Simulation summary

r2SCAN gives V_O containing one H in amorphous In_4Ga_1Sn_1O_x (two H–In bonds (1.85 Å, 1.98 Å), first O neighbour of H at 2.35 Å, defect in the -1 charge state) (remark: a learned potential made the glass; this method's wavenumbers just missed their lab check) an ω_max of H (harmonic) of 1319 cm-1 and a Bader charge on H of -0.46 e.
r2SCAN predicts that amorphous tin zinc oxide (Sn:Zn = 1:2 in atomic ratio) with interstitial hydrogen (q = -1, μ₃-H with r(Zn–H) = 1.61, 1.91, 1.91 Å and shortest r(O···H) = 2.47 Å) (remark: a learned potential made the glass; this method's wavenumbers just missed their lab check) has an ω_max of H (harmonic) of 1665 cm-1 and a Bader charge on H of -0.44 e.
r2SCAN gives hydrogen interstitial (H_i) in a-In-Sn-Zn-O with In:Sn:Zn = 3:1:2 (q = -1, d(H–Zn) = 1.79 Å, d(H–In) = 1.80 Å, d_min(H···O) = 2.46 Å) (remark: a learned potential made the glass; this method's wavenumbers just missed their lab check) an ω_max of H (harmonic) of 1544 cm-1 and a Bader charge on H of -0.42 e.
r2SCAN predicts that amorphous gallium zinc oxide (Ga:Zn = 1:1 in atomic ratio) with interstitial hydrogen (q = -1, d(H–Ga) = 1.55 Å, d(H–Zn) = 2.11 Å, d_min(H···O) = 2.28 Å) (remark: a learned potential made the glass; this method's wavenumbers just missed their lab check) has an ω_max of H (harmonic) of 2022 cm-1.
r2SCAN predicts that an O vacancy holding one H in amorphous In-Si-Zn oxide (In:Si:Zn = 3:1:2) (charge +1, with H bonded to In at 1.79 Å, In at 2.07 Å, and 2.55 Å from the nearest O) (remark: a learned potential made the glass; this method's wavenumbers just missed their lab check) has an ω_max of H (harmonic) of 1502 cm-1 and a Bader charge on H of -0.41 e.
r2SCAN gives amorphous indium yttrium oxide (In:Y = 5:1 in atomic ratio) with interstitial hydrogen (q = -1, μ₃-H with r(In–H) = 1.81, 2.29, 2.31 Å and shortest r(O···H) = 2.39 Å) (remark: a learned potential made the glass; this method's wavenumbers just missed their lab check) an ω_max of H (harmonic) of 1522 cm-1 and a Bader charge on H of -0.45 e.
r2SCAN predicts that an O vacancy holding one H in amorphous In-Sb oxide (In:Sb = 5:1) (two H–In bonds (2.00 Å, 2.07 Å), first O neighbour of H at 2.73 Å, defect in the +1 charge state) (remark: a learned potential made the glass; this method's wavenumbers just missed their lab check) has an ω_max of H (harmonic) of 1031 cm-1 and a Bader charge on H of -0.50 e.